Computed values

Task: estimate the Boltzmann equation in r2SCAN+rVV10 result for BeK₄As₂ (#166).
Answer: Wigner coherence term as a fraction of the total lattice thermal conductivity at room temperature (r2SCAN, Boltzmann transport) 8.67 %, lattice thermal conductivity anisotropy ratio κ_max/κ_min at room temperature (BTE, r2SCAN) 1.19, 300 K lattice thermal conductivity (LTC) in the lowest-κ direction from r2SCAN Boltzmann transport calculations 1.25 W m⁻¹ K⁻¹, mean phonon Γ/ω at room temperature (r2SCAN BTE) 3.18 % and r²SCAN+rVV10 κl,avg at room temperature 1.4 W m⁻¹ K⁻¹

Task: estimate the phonons at Γ and the response to a field (r2SCAN) result for wurtzite MgSe (#186).
Answer: static dielectric constant used in AMSET 6.7 and effective energy of the polar optical phonons 42 meV

Task: estimate the r²SCAN result for ordered MgTe₀.₇₅Se₀.₂₅ (#115).
Answer: r2SCAN high-frequency relative permittivity 4.83

Task: estimate the r2SCAN+U result for SnFeLaSrO₆ (#4).
Answer: heat of formation -2.7 eV/atom